Computed values

Formula	Case	Functional	Remark	Result
gaseous Ru(dmpd)2	name: bis(2,4-dimethylpentadienyl)ruthenium	G0W0@ωB97X-D3(BJ)//ωB97X-D3(BJ)	not checked against measurements	binding energy of occupied level 25, counted from the highest, with levels of like energy grouped 24.5 eV; binding energy of occupied level 26, counted from the highest, with levels of like energy grouped 25.9 eV
gaseous MoCl3(NEtMe)	name: trichloro(ethylmethylamido)molybdenum	G0W0@ωB97X-D3(BJ)//ωB97X-D3(BJ)	not checked against measurements	binding energy of occupied level 25, counted from the highest, with levels of like energy grouped 25.0 eV; binding energy of occupied level 26, counted from the highest, with levels of like energy grouped 28.5 eV
gaseous Cu(nacnac)(NCMe)	name: (acetonitrile)(N,N'-dimethyl-2,4-pentanediiminato)copper	G0W0@ωB97X-D3(BJ)//ωB97X-D3(BJ)	not checked against measurements	binding energy of occupied level 25, counted from the highest, with levels of like energy grouped 17.9 eV; binding energy of occupied level 26, counted from the highest, with levels of like energy grouped 20.7 eV; binding energy of occupied level 27, counted from the highest, with levels of like energy grouped 21.7 eV; binding energy of occupied level 28, counted from the highest, with levels of like energy grouped 22.3 eV; binding energy of occupied level 29, counted from the highest, with levels of like energy grouped 23.3 eV; binding energy of occupied level 30, counted from the highest, with levels of like energy grouped 23.9 eV
gaseous Hf(MeCp)(NMe2)2	name: bis(dimethylamido)(methylcyclopentadienyl)hafnium	G0W0@ωB97X-D3(BJ)//ωB97X-D3(BJ)	not checked against measurements	binding energy of occupied level 25, counted from the highest, with levels of like energy grouped 38.8 eV; binding energy of occupied level 26, counted from the highest, with levels of like energy grouped 39.1 eV
gaseous MoCl5(NHMe2)	name: pentachloro(dimethylamine)molybdenum	G0W0@ωB97X-D3(BJ)//ωB97X-D3(BJ)	not checked against measurements	binding energy of occupied level 25, counted from the highest, with levels of like energy grouped 29.7 eV